When a two-layer WSSe stack with atomic planes Se, W, S, S, W, Se from bottom to top, in the intermediate stacking halfway between AbA BcB and AbA CaC (under a normal load of 4 GPa, stacking sequence read from the bottom, uppercase = anion) is calculated with rev-vdW-DF2 (remark: not checked against measurements; sensitive to the choice of valence shells), the H − H(AbA BcB) is 40.35 meV per unit cell and the van der Waals gap (distance between facing atomic planes) is 2.789 Å.